Computed values

Crystal; Space group; System; Method; Remark; Result
a single Mo adatom on Cu(100) with Ag in a quarter of its top layer; -; -; r²SCAN+rVV10; "the adatom is metastable, as it's lower once it enters or rearranges the surface; the added element's arrangement is assumed"; "d(ad–Cu), shortest, most stable site 2.53 Å; adatom height at the lowest-energy site, relative to the outermost atom of the clean surface 1.68 Å; Bader charge at the lowest-energy site 0.37 e; size of the adatom's Hirshfeld spin moment at its lowest-energy binding site 4.18 Bohr magnetons"
hydroxylated wurtzite ZnO(0001) (5.6 bridging OH/nm²); -; "band of the bend of OH bonded to three Zn (the higher in wavenumber of 2 such; 4 modes per cell) at the reacting site before the step O-H* + MoO2Cl2 → O-MoO2Cl* + HCl, slab model with a cell area of 1.1 nm²"; rev-vdW-DF2; "not checked against measurements; the slab has an unscreened polarization field"; per-cell infrared absorption intensity for light polarized normal to the surface 2.5 km/mol
a free-standing (101) film of 8 cation layers cut from polar orthorhombic (Pca21) HfO2; -; polar axis c, 1×2 cell, with 1 × (OH⁻ added on the positive face and H⁺ added on the negative face) per 73 Å² cell; PBEsol on r²SCAN+rVV10 geometries; "not checked against measurements; sensitive to the arrangement of H"; ΔE_vac (P+ surface minus P− surface) -0.86 eV
nickel monoaluminide (NiAl); Pm-3m; V_Ni center; PBEsol + defect scattering theory; not checked against measurements; dρ_0/dc (c → 0) 3.92 μΩ cm per at.%